Simulation summary

## hydroxylated α-Al2O3(0001), with 15.3 bridging OH per nm², surface Al atom (bonded to 5 O; 1.4 Å below the adsorbate-free surface's top heavy atom) beside the adsorbed product of the step OH* + EtSH → SEt* + H2O, coverage 0.73 per nm²
r²SCAN ΔSCF on r²SCAN+rVV10 geometries results
remark: its lab check passed, but had no case like this; the product may have lower forms
Al 2p3/2 core-level shift with respect to the substrate line: 0.42 eV
Al 2p3/2 core-level shift excluding final-state screening, relative to the same line of the substrate: 0.32 eV
final-state relaxation term in BE(Al 2p3/2) − BE(substrate Al 2p3/2): 0.10 eV

## AlN(10-10) with one NH2 on each surface Al atom and one H on each surface N atom, Al atom (in AlCl2; bonded to 2 Cl, and to 2 N of the surface) of the adsorbed product of the step N-H* + AlCl3 → N-AlCl2* + HCl, coverage 1.08 per nm²
r²SCAN ΔSCF on r²SCAN+rVV10 geometries results
remark: not checked against measurements; the product may have lower forms
Al 2p3/2 chemical shift referenced to the aluminum atom bonded to 3 Cl in the free AlCl3 molecule: -3.77 eV
Al 2p3/2 BE shift, initial-state part (reference: Al bonded to 3 Cl in gas-phase AlCl3): -2.35 eV
final-state component ΔE_final of the Al 2p3/2 shift from Al bonded to 3 Cl in AlCl3 gas: -1.42 eV